DFT results

SiMeCl3 adsorbed on bare Co(0001), molecular adsorption, coverage 1.19 nm⁻² / r2SCAN+rVV10 (remark: at best metastable, as a reacted form is lower in r2SCAN+rVV10) / shortest bond from adsorbate Cl to surface Co 2.87 Å / largest change in Si-Cl bond length on adsorption 0.017 Å / largest change in Si-C bond length on adsorption -0.007 Å / largest change in C-H bond length on adsorption 0.005 Å
SiCl$_{2}$F$_{2}$ adsorbed on CoSi(100) exposing both Co and Si atoms / rev-vdW-DF2 (remark: an adsorbed state has a lower form, perhaps behind a barrier) / shortest bond from adsorbate Cl to surface Co 2.46 Å / F-Si bond length within the adsorbate 1.58 Å / longest Si-Cl bond length within the adsorbate 2.05 Å